Calculations on Zr3Hf3P2As2 [Cm, No. 8] with PET-OMat-S (machine-learned potential) (remark: doubtful: it relaxed to a cell whose proportions differ from the given one's by over 8%) yield a ΔHf of -0.91 eV/atom.

With r2SCAN, we obtain for In substituting for Zn in Zr2Cu2Zn [P4/mbm] (1 in 6) a lattice parameter a of 6.925 Å, a cell length c of 3.563 Å, an avg. dopant–NN distance (4 neighbors) of 2.764 Å and a ΔV/V (per-atom volumes) of 1.081 %.

With PBEsol+DMFT, we obtain for Ni3PtS4 [Fmmm] a calculated band gap of 0.00 eV.

Calculations on the (10-10) facet of Fe2Si [P-62m, No. 189] (film 16.7 angstroms in thickness) with PBEsol yield an electronic DOS in a window of about ±0.2 eV centered on the Fermi energy of 0.818 states/eV per atom, a spin polarization around the Fermi energy of -48.15 % and a largest local magnetic moment (spin contribution) of 2.390 μ_B.

With HSE06+D3(BJ), we obtain for the neutral Se self-interstitial (Se_i) in ordered HfS1.5Se0.5 [Pm, No. 6] (vs. pure elements, 24 atoms/cell) (remark: doubtful: it includes the strain energy of another functional's geometry) an E_form of 1.56 eV.

Calculations on C40 TiSi2 [P6222, No. 180] with PBEsol yield an electronic DOS in a window of about ±0.2 eV centered on the Fermi energy of 0.419 states/eV per atom.

With HSE06, we obtain for the (100) facet of trirutile WCr2O6 (film 4.6 angstroms in thickness) (remark: not the ground state) a calculated band gap of 2.36 eV.

Calculations on a neutral Al interstitial in Sc6Al2CO [Fm-3m] (30-atom cell, from the pure elements) with HSE06 (remark: doubtful: it includes the strain energy of another functional's geometry) yield an E_form of 3.69 eV.